Calculated properties

Q: What does r2SCAN+rVV10//rev-vdW-DF2 give for the reaction (CH3)3CNH2* → CH3C(CH2)(CH3)NH2* + H* on Ru(0001) precovered with 7.9 CO per nm² (1.02 nm² cell) (remark: the same calculation in rev-vdW-DF2 missed its lab check on clean surfaces' barriers; any barrier to entering the layer is left out)?
A: The energy of the transition state relative to the gas-phase reactant is -1.48 eV.

Q: What does optB88-vdW//rev-vdW-DF2 give for the reaction SiH2I2* → SiHI2* + H* on Si-terminated CoSi2(111) precovered with 1.8 PF3 per nm² (1.12 nm² cell) (remark: the same calculation in rev-vdW-DF2 missed its lab check on clean surfaces' barriers; any barrier to entering the layer is left out)?
A: The energy of the transition state relative to the gas-phase reactant is -0.19 eV.

Task: estimate the RPBE//rev-vdW-DF2 result for the reaction CH3CH2I* → C2H5* + I* on Mo(110) precovered with 2.3 acac per nm² (1.75 nm² cell, acac: acetylacetonate) (remark: the layer has a lower arrangement that the search missed; any barrier to entering the layer is left out).
Answer: energy of the transition state relative to the gas-phase reactant 1.34 eV

Q: What does RPBE//rev-vdW-DF2 give for the reaction SiH3N(CH3)2* → N(CH3)2* + SiH3* on Si-terminated C54-TiSi2(111) precovered with 3.9 (Cp) per nm² (1.82 nm² surface supercell) (remark: the layer has a lower arrangement that the search missed; the surface itself rearranges; the layer rearranges into a higher form than its reference, and a lower one may exist; getting through the layer probably has a higher barrier)?
A: The energy of the transition state relative to the gas-phase reactant is 2.13 eV.

Task: estimate the optB88-vdW//rev-vdW-DF2 result for IrH(CO)4* → IrH(CO)3* + CO* on NH/Ir(111) (NH precoverage = 5.8 nm⁻²) (1.03 nm² surface supercell) (remark: the same calculation in rev-vdW-DF2 missed its lab check on clean surfaces' barriers; the layer rearranges into a higher form than its reference, and a lower one may exist; an earlier saddle may be higher).
Answer: energy of the transition state relative to the gas-phase reactant -2.54 eV

Task: estimate the rev-vdW-DF2 result for the reaction Ni(iPr-dad)2* → Ni(CH3CH(CH3)NCHCHNC(CH3)CH3)(iPr-dad)* + H* on Ni/Si-terminated NiSi(111) precovered with 3.9 I per nm² (1.54 nm² cell, iPr-dad: 1,4-diisopropyl-1,4-diazabutadiene) (remark: this method missed its lab check on clean surfaces' barriers; any barrier to entering the layer is left out).
Answer: energy of the transition state relative to the gas-phase reactant -0.62 eV

Q: What does r2SCAN+rVV10//rev-vdW-DF2 give for the surface reaction N2H4(ads) → 2 NH2(ads) on Rh(111) with 1.3 preadsorbed Cp ligands per nm² (1.57 nm² surface supercell) (remark: the same calculation in rev-vdW-DF2 missed its lab check on clean surfaces' barriers; any barrier to entering the layer is left out; the slab's lower magnetic state isn't used)?
A: The energy of the transition state relative to the gas-phase reactant is -1.06 eV.

Task: estimate the r2SCAN+rVV10//rev-vdW-DF2 result for the reaction Sc(N(CH3)2)3* → Sc(CH3NCH2)(N(CH3)2)2* + H* on Al/Sc-terminated Al3Sc(111) precovered with 15.3 Al per nm² (2.03 nm² surface supercell) (remark: the same calculation in rev-vdW-DF2 missed its lab check on clean surfaces' barriers; the barrier may be far too high, as the path may not begin at the reactant's lowest pose; the surface itself rearranges; only an estimate, as no saddle converged).
Answer: energy of the transition state relative to the gas-phase reactant -3.18 eV and energy of the transition state less that on the clean surface, both relative to the gas -1.04 eV

Task: estimate the RPBE//rev-vdW-DF2 result for Cl loss from SiCl4* to give SiCl3* and Cl* on the Si-terminated (10-12) facet of TaSi2 already carrying 15.7 F adatoms per nm² (1.53 nm² surface supercell) (remark: the layer has a lower arrangement that the search missed; the barrier may be far too high, as the path may not begin at the reactant's lowest pose; the surface itself rearranges; counts from the reactant's rearranged layer; the top may be too high, as its layer is in a higher form than the reactant's; the search may have missed a lower arrangement of the layer; may include a further rebuilding of the surface).
Answer: energy of the transition state relative to the gas-phase reactant 3.19 eV

Task: estimate the RPBE//rev-vdW-DF2 result for the reaction SiH3Cl* → SiH3* + Cl* on Si-terminated PtSi(011) (axes b < a < c) precovered with 6.3 Cl per nm² (1.58 nm² surface supercell) (remark: the surface itself rearranges).
Answer: energy of the transition state relative to the gas-phase reactant 3.04 eV and energy of the transition state less that on the clean surface, both relative to the gas 2.16 eV

Task: estimate the optB88-vdW//rev-vdW-DF2 result for the reaction NbI5* → NbI4* + I* on Si-terminated NbSi2(10-12) precovered with 9.8 H per nm² (1.53 nm² cell) (remark: the same calculation in rev-vdW-DF2 missed its lab check on clean surfaces' barriers; the surface itself rearranges; the layer rearranges into a higher form than its reference, and a lower one may exist; any barrier to entering the layer is left out).
Answer: energy of the transition state relative to the gas-phase reactant -2.11 eV

Task: estimate the r2SCAN+rVV10//rev-vdW-DF2 result for bromine loss from adsorbed SiBr3N(CH3)2 (SiBr3N(CH3)2* → SiBr2N(CH3)2* + Br*) on the Mo/Si-terminated (110) slab of tetragonal MoSi2 (remark: the same calculation in rev-vdW-DF2 missed its lab check; further bonds break past the saddle).
Answer: energy of the transition state relative to the gas-phase reactant -2.00 eV